DFT results

We ran HSE06@PBE on HfZrO₄ (HZO) in Pc, #7 (under biaxial strain of +3% in the (001) plane) and found that its calculated smallest direct gap is 5.599 eV.